First-principles data

## AsLa$_3$O$_3$ (C2/m)
r²SCAN results
√⟨u_a²⟩ of O at 298 K: 0.100 angstrom
b-axis RMS displacement of O at 298 K: 0.088 angstrom
√⟨u_c²⟩ of O at 298 K: 0.102 angstrom

## BiIrTe (P2$_1$3)
r2SCAN + spin-orbit coupling results
remark: The undoped crystal's own electrons and holes change the coefficient by 10 μV/K or more up to 10¹⁸ per cm³ at 600 K and up to 10¹⁹ at 900 K, and the second set's often at heavier doping and lower temperature too. Those values hang on the gap, and on giving electrons and holes the same relaxation time. r2SCAN usually makes a gap too narrow. HSE06 gives these bands a gap of 0.86 eV
intrinsic charge-carrier density (n$_i$, 300 K): 5.6e+14 per cm³
intrinsic charge-carrier density (n$_i$, 600 K): 5.3e+17 per cm³
intrinsic charge-carrier density (n$_i$, 900 K): 7.8e+18 per cm³

## Hf$_3$O$_8$Si (P$\bar{4}$3m)
r²SCAN results
static k value: 18.3

## coulsellite (AlCaF$_{14}$Mg$_3$Na$_3$)
r²SCAN results
√⟨u_c²⟩ of Al at 298 K: 0.065 angstrom
r.m.s. amplitude of thermal vibration of Al transverse to the c-axis at T = 298 K: 0.078 angstrom
√⟨u_c²⟩ of F at 298 K: 0.101 angstrom
r.m.s. amplitude of thermal vibration of F transverse to the c-axis at T = 298 K: 0.104 angstrom

## silver nitrate (AgNO$_3$) (R3c), electrons in the conduction band
HSE06 + spin-orbit coupling results
S (900 K, doping 1e+18 cm⁻³): -710 μV/K
S (900 K, doping 1e+19 cm⁻³): -512 μV/K
S (900 K, doping 1e+20 cm⁻³): -316 μV/K
S (900 K, doping 1e+21 cm⁻³): -136 μV/K

## MgO$_4$PtZn (Imma), electrons in the conduction band
r2SCAN + spin-orbit coupling results
maximum power factor divided by relaxation time at room temperature with a Seebeck coefficient magnitude of at least 100 μV/K: 11 ×10¹⁰ W/(m K² s)

## Na$_3$O$_3$SV (R3c)
r²SCAN results
electron–LO-phonon coupling constant α$_e$: 6.98
dimensionless Fröhlich hole–phonon coupling constant: 7.50
average LO phonon energy: 43 meV

## As$_3$PSn$_2$Zn$_2$ (C2)
r2SCAN+rVV10 and r2SCAN results
remark: signs depend on the cell's orientation
piezoelectric tensor component e$_{34}$: -0.02 C/m²
piezoelectric tensor component e$_{36}$: -0.03 C/m²